DFT results

We ran LAK on a neutral P antisite on the Ga site in ordered In0.25Ga0.25Al0.5P (No. 6) (relative to the pure elements, supercell of 32 atoms) (remark: doubtful: it includes the strain energy of another functional's geometry) and found that its formation enthalpy is 3.33 eV. When As-site Sn in α-Rh2As (1 out of 8) is calculated with PET-OMat-S (machine-learned potential), the substitution energy E_sub is 0.99 eV. We ran PBEsol on InSn (No. 12) and found that its V/N is 26.1 Å3/atom. We ran SevenNet-0 (machine-learned potential) on ordered Mg0.2Zn0.8O (No. 12) and found that its V/N is 10.1 Å3/atom. When an ordered ZnSe0.5S0.5(11-20) slab (No. 156) (slab thickness = 5.8 Å) is calculated with PBE, the CBM depth below vacuum is 2.98 eV. When a (111)-oriented film of Fe3Pt (approx. thickness 9 Å, Ni instead of the outermost Fe) is calculated with PBE, the magnetic moment is 1.46 μ_B/atom. We ran PBEsol on neutral interstitial N in PdPtTe2 (No. 164) (36-atom supercell) and found that its N(E) within ~0.4 eV of E_F is 0.521 states/eV per atom. When SnGeSi4 (No. 44) is calculated with r2SCAN, the computed band gap is 0.38 eV. We ran LAK on ordered Ba0.5Sr0.5HfO3 (No. 123) (remark: doubtful: it includes the strain energy of another functional's geometry) and found that its E_form is -3.75 eV per atom. We ran PW91 on a MgZr2O5(001) slab (No. 63) (slab thickness = 10.4 Å) (remark: doubtful: it includes the strain energy of another functional's geometry) and found that its E_surf is 1.43 J m-2. When a Cd3S2Te(11-20) slab (No. 164) (slab thickness = 6.0 Å) is calculated with r2SCAN (remark: doubtful: it includes the strain energy of another functional's geometry), the E_surf is 0.67 J m-2. We ran PBEsol on the (100) surface of Ti2Cu (I4/mmm) (5.8 Å film) and found that its N(E) within ~0.2 eV of E_F is 1.308 states/eV per atom. We ran r²SCAN+D3(BJ) on a SnWO4(110) slab (No. 109) (slab thickness = 4.8 Å) (remark: doubtful: the cells may differ in a second way, such as a distortion that only some of them made, so their differences needn't come from the stated change) and found that its VBM depth below vacuum is 6.52 eV. We ran PBEsol on a PdNi(10-10) slab (No. 166) (slab thickness = 3.8 Å) and found that its E_surf is 2.08 J m-2. When ilmenite-type ZnSiO3 is calculated with SevenNet-0 (machine-learned potential), the Voigt–Reuss–Hill shear modulus is 52.77 GPa, the isotropic Young's modulus in the Voigt–Reuss–Hill (VRH) scheme is 144.2 GPa, the stiffness matrix element C11 is 388.4 GPa, the stiffness matrix element C12 is 159.6 GPa, the stiffness matrix element C13 is 81.53 GPa and the stiffness matrix element C33 is 258.9 GPa. When ordered Cd0.5Zn0.5PS3 (No. 5) is calculated with HSE06, the computed band gap is 3.14 eV. When a Ba2TiMnSb4(100) slab (No. 119) (slab thickness = 11.1 Å) is calculated with r2SCAN (remark: doubtful), the N(E) within ~0.2 eV of E_F is 0.449 states/eV per atom, the spin polarisation in the vicinity of the Fermi level is -55.52 % and the largest single-site spin moment (m_max) is 4.035 μ_B. When a neutral Mg antisite on the Zn site (site 2 of 2) in MgZn2O3 (No. 157) (relative to the pure elements, supercell of 36 atoms) is calculated with MACE-MPA-0 (machine-learned potential), the formation enthalpy is -2.37 eV. When W2Cr5 (No. 12) is calculated with PBEsol, the cell length a is 16.77 Å, the unit-cell edge length b is 4.109 Å, the c-axis lattice parameter is 2.575 Å, the D_calc is 11.81 g/cm³, the average nearest-neighbor distance ⟨d_NN⟩ is 2.488 Å and the β (conventional cell) is 95.79 degrees. We ran PBEsol on a Na2Se3(110) slab (No. 36) (slab thickness = 11.6 Å) and found that its average nearest-neighbor distance ⟨d_NN⟩ is 2.638 Å, its film thickness t from the outermost nuclear positions is 10.94 Å and its minimum interatomic distance is 2.383 Å. We ran r2SCAN on a neutral vacancy on the As sublattice (next to 6 Ag and 3 Ca) in CaAgAs (No. 157) (relative to the pure elements, supercell of 27 atoms) and found that its formation enthalpy is 2.55 eV. When TiGe2O6 (No. 5) is calculated with PBEsol+U, the GeO2–TiO2 mixing energy (P3121 endmembers as reference) is -5.304 meV per atom. We ran LDA on a W2MoSi6(001) slab (No. 21) (slab thickness = 13.3 Å) and found that its E_vac − E_F is 4.54 eV. When Li-site Pb (9-fold site) in alpha-Li3Sb (1 out of 18) is calculated with SevenNet-0 (machine-learned potential), the substitution energy E_sub is 1.18 eV. We ran PBEsol on Ge2BiSbTe5 (No. 8) (remark: doubtful: the cell and its end members may not have kept one structure) and found that its Ge2Sb2Te5–Ge2Bi2Te5 mixing energy (Cm endmembers as reference) is 0.789 meV per atom. We ran HSE06@PBE on a two-dimensional structure of MgH2O2 and found that its VBM depth below vacuum is 5.91 eV. When a neutral Sn vacancy (next to 6 Au) in Au5CuSn6 (C2/m) (36-atom cell) is calculated with r2SCAN, the N(E) within ~0.4 eV of E_F is 0.379 states/eV per atom. We ran r2SCAN on a neutral vacancy on the Ti sublattice in MAX-phase Ti2AlN (relative to the pure elements, supercell of 32 atoms) (remark: doubtful: it includes the strain energy of another functional's geometry) and found that its formation enthalpy is 3.64 eV. When ordered Al0.75In0.25N (No. 215) is calculated with r2SCAN, the cell length a is 4.522 Å. We ran PBEsol on N-site C (site 3 of 6) in ordered In0.5Ga0.5N (No. 156) (1 out of 18) and found that its substitution energy E_sub is 3.40 eV. When the (100) surface of Ru2CSi (P21) (8.8 Å film) is calculated with PBEsol, the computed band gap is 0.00 eV. When In3GaScAlN6 (No. 8) is calculated with r2SCAN, the In3GaAl2N6–In3GaSc2N6 mixing energy (Cm endmembers as reference) is 16.23 meV per atom.